Simulation summary

With HSE06 on r2SCAN geometries, we obtain for an In atom (bonded to 5 O; 3.94 Å from the defect) at an O vacancy holding one H (charge -1; as H on metal; the missing O was bonded to 2 In, 1 Ga and 1 Zn; nearest metals In at 1.3 Å, In at 2.1 Å, Ga at 2.3 Å, Zn at 2.7 Å and Ga at 3.4 Å) in amorphous InGaZnO4 (cooled at 3 K/ps) (remark: such values missed their lab check, which had only other elements; a learned potential made the glass; metals trap two of the electrons, and in HSE06 such forms are almost never as stable as charge +1) a QCC C_Q for In-115 of 176 MHz.